| compound | space group | functional | imaginary part of the film's refractive index at 365 nm | refractive index n of the film at 365 nm |
|---|---|---|---|---|
| Ni₃Th₇ | No. 186 | r2SCAN, with independent particles | 3.16 | 1.83 |